- LaCoAl₅ in P4/mmm: DFT-PBEsol elastic stiffness c33 193.5 GPa, elastic stiffness c44 60.28 GPa, ν_VRH 0.205, longitudinal acoustic velocity (polycrystalline average) 6.407 km/s, speed of sound (shear waves, polycrystal) 3.901 km/s, θD^el 488.1 K